At the PET-OMat-S (machine-learned potential) level, hexagonal WTaSi [P-62m] shows a volume of 16 Å³/atom.